{"compound": "monoclinic HfO2", "system": "strontium–vacancy complex (Sr_Hf–Vac_O), oxygen site having 3 hafnium neighbours, mean distance 2.08 Å, excess of spin-up over spin-down worth 1 μB at charge -1 and 0 μB at charge -2", "method": "HISS", "mass-weighted atomic displacement between the relaxed -1 and -2 charge states [amu^½ Å]": 3.02, "largest atom displacement on changing charge state, -1/-2 [Å]": 0.17}